Calculated properties

1. BiCu2SbS4 (Pmn21): r²SCAN+rVV10 computed lowest direct bandgap 1.07 eV
2. CaBaTe2 (R-3m): G₀W₀@r²SCAN computed Eg (G0W0) 2.93 eV
3. Y3Pd6Al2 (Im-3m): r2SCAN meta-GGA V/N 19.1 Å³ per atom
4. CdBa2Li2Te2SeF2 (Imm2): r2SCAN meta-GGA ρ_calc 5.02 g/cm³, decomposition energy (negative if stable) 82 meV per atom, cohesive energy 3.91 eV atom⁻¹
5. CuCo2O4H (P321): r²SCAN+U E_form -1.12 eV atom⁻¹
6. W7V2N10 (P4/mbm): r2SCAN meta-GGA net magnetic moment μ 0.00 μB/atom
7. Tl9GaTi3O12 (P1): HSEsol net magnetic moment μ 0.00 μB/atom
8. InAl2Sb3 (P63mc): r2SCAN meta-GGA r2SCAN-calculated ε_inf 11.24
9. TiHfIn2Ag2S8 (P2221): r²SCAN+rVV10 net magnetic moment μ 0.00 μB/atom
10. Ta11TcGe24 (C2): r2SCAN meta-GGA V/N 16.2 Å³ per atom
11. α-SrSiO3, ion: Cu, by: interstitial, directions: 1: r²SCAN (on a learned potential's structures, which DFT didn't relax again where its forces were small, with any size correction from that potential's own relaxations) interstitial Cu migration barrier along the lowest-energy path 0.89 eV
12. K5H(CN2)2 (P4/ncc): HSE06 hybrid DFT computed lowest direct bandgap 5.28 eV